DFT results

Formula; Space group; System; Method; Remark; Result
TaS2; -; sheet; DFT-PBE; -; density of electronic states g(E) within roughly 0.2 eV on either side of the Fermi level 0.756 states/eV per atom
ordered Ga₀.₅Al₀.₅P; R3m, #160; -; DFT-PBE; -; softest optical mode frequency at q = 0 (negative if unstable) 93.76 cm⁻¹
Ga₄Te₂SeS; P3m1, #156; -; PBE+D3; -; E_form -0.46 eV/atom
AlHf2TaO8; I-4; -; MACE-MPA-0 (machine-learned potential); -; E_form -3.37 eV/atom
BiSbSe3; -; sheet; HSEsol; -; computed min. direct gap 1.259 eV
TiHf₂S₆; -; two-dimensional crystal, +0.75% in-plane biaxial strain; DFT-PBE; -; valence band maximum below the vacuum level 6.50 eV
GaSbO4; P3121; -; DFT (LDA); -; computed min. direct gap 2.103 eV
cobalt chloride; -; two-dimensional crystal; hybrid DFT (HSE06); -; valence band maximum below the vacuum level 8.10 eV
In2BSb3; P-3m1; -; MACE-MPA-0 (machine-learned potential); -; second-order elastic constant C44 4.23 GPa
BiMg₂; Fm3̄m, #225; -; MACE-MPA-0 (machine-learned potential); doubtful: the cell is unstable against strain in DFT; "second-order elastic constant C11 10.77 GPa; second-order elastic constant C12 20.30 GPa; second-order elastic constant C44 -12.54 GPa"
GeZn3O4; P3m1; -; DFT-PBE; -; computed Eg 0.59 eV
CdFeSeTe; R3m; -; DFT-PBEsol; not the ground state; V/N 26.8 Å³ per atom